Computed values

According to TASK, a (V_O + 2F) defect near the interface of orthorhombic Hf0.5Zr0.5O2(100) on an amorphous Al2O3 layer (z = 0.0 Å into amorphous Al2O3, with z = 0 at interface 1) (remark: one site in one model; a metastable level in HSE06; the glass itself may hold the carrier; includes a wider rearrangement of the stack; involves a charge at which the stack's own anions bond to each other; the same calculation in HSE06 missed its lab check) has an ε(+2/+1) above the valence band of orthorhombic-phase Hf0.5Zr0.5O2 of 0.66 eV.
At the r²SCAN level, near-interface O interstitial in the o-Hf0.5Zr0.5O2(100)/a-SiO2 stack (located 1.2 Å inside the amorphous SiO2 layer from interface 1, coordinated by 1 O + 1 Si at charge +2 and by 1 Hf + 1 Si at charge -2) (remark: one site in one model; a metastable level in HSE06; the same calculation in HSE06 missed its lab check) shows an ε(0/-1) above the valence band of orthorhombic-phase Hf0.5Zr0.5O2 of 1.74 eV.